We ran r²SCAN+rVV10 on ZrRb2Te3 in P21/c, no. 14 and found that its energy spacing of the two uppermost valence bands is 0.00 eV.

We ran r²SCAN+rVV10 on ammonium tetrafluorogallate in I4/mcm, no. 140 and found that its energy spacing of the two uppermost valence bands is 0.00 eV.

We ran r2SCAN on K3RbP2O7 in C2221, no. 20 and found that its energy spacing of the two uppermost valence bands is 0.00 eV.

We ran r²SCAN+rVV10 on Tl2PbCl8 in C2/m and found that its energy spacing of the two uppermost valence bands is 0.16 eV.

We ran r²SCAN+rVV10 on Bi4Te3Se3 in R3m and found that its energy spacing of the two uppermost valence bands is 0.22 eV.

We ran r2SCAN on GaSO4F in P-1, no. 2 and found that its energy spacing of the two uppermost valence bands is 0.12 eV.

When PaAlBaO5 in C2/c, no. 15 is calculated with r2SCAN, the energy spacing of the two uppermost valence bands is 0.11 eV.

When Au3LiCs2F12 in R-3, no. 148 is calculated with r2SCAN, the energy spacing of the two uppermost valence bands is 0.00 eV.

We ran r²SCAN+rVV10 on K3TeCl in P21/m, no. 11 and found that its energy spacing of the two uppermost valence bands is 0.00 eV.

When PtBiO3 in P21/m, no. 11 is calculated with r2SCAN, the energy spacing of the two uppermost valence bands is 0.23 eV.

We ran r2SCAN on monopotassium phosphate in I-42d, no. 122 and found that its energy spacing of the two uppermost valence bands is 0.00 eV.

We ran r2SCAN on rubidium pentafluoroaluminate in P4/mmm, no. 123 and found that its energy spacing of the two uppermost valence bands is 0.21 eV.

When Y2TlNa3O6 in C2/m, no. 12 is calculated with r2SCAN, the energy spacing of the two uppermost valence bands is 0.03 eV.

We ran r2SCAN on TiY2S5 in Pnma, no. 62 and found that its energy spacing of the two uppermost valence bands is 0.29 eV.

We ran r²SCAN+rVV10 on Ag2CsSbSe4 in I222, no. 23 and found that its energy spacing of the two uppermost valence bands is 0.94 eV.

We ran r2SCAN on CoTcTiGe in F-43m, no. 216 and found that its energy spacing of the two uppermost valence bands is 0.00 eV.

We ran r2SCAN on ordered Hg0.5Zn0.5S in Pmn21, no. 31 and found that its energy spacing of the two uppermost valence bands is 0.03 eV.

We ran r²SCAN+rVV10 on C13H18N2O4S in P-1 and found that its energy spacing of the two uppermost valence bands is 0.00 eV.

When Sr5Bi3N in I4/mcm is calculated with r²SCAN+rVV10, the energy spacing of the two uppermost valence bands is 0.00 eV.

When C10H8N2O8 in P21/c, no. 14 is calculated with r²SCAN+rVV10, the energy spacing of the two uppermost valence bands is 0.00 eV.

When Rb3Y3HfSe8 in R-3m is calculated with r²SCAN+rVV10, the energy spacing of the two uppermost valence bands is 0.00 eV.

We ran r²SCAN+rVV10 on C12H24S4 in P21 and found that its energy spacing of the two uppermost valence bands is 0.00 eV.

We ran r2SCAN on CaMgGe in P4/nmm and found that its energy spacing of the two uppermost valence bands is 0.00 eV.

We ran r²SCAN+rVV10 on ordered Hg0.5Zn0.5Se in Pmn21, no. 31 and found that its energy spacing of the two uppermost valence bands is 0.19 eV.